First-principles data

* silicon (Fd$\bar{3}$m, #227), (111) cleavage with Cu occupying interstitial sites on the fracture plane, 1.95 Cu per nm² or 1 per 4 primitive cells of the plane, neutral cell, cut between atomic planes 2.36 Å apart: r²SCAN (remark: on a k-mesh that may miss the band edges) computed band gap (at a rigid opening of 2.2 Å) 0.00 eV
* aluminum nitride (P6$_{3}$mc, #186), wurtzite structure, in tension along [2-1-13], other stresses relaxed: r²SCAN (remark: on a k-mesh that may miss the band edges) computed band gap (at 12.5% tensile strain) 3.86 eV, computed band gap (at 15% tensile strain) 3.60 eV, computed band gap (at 17.5% tensile strain) 3.36 eV, computed band gap (at 20% tensile strain) 3.14 eV, computed band gap (at 22.5% tensile strain) 2.94 eV, computed band gap (at 24.2% tensile strain) 2.86 eV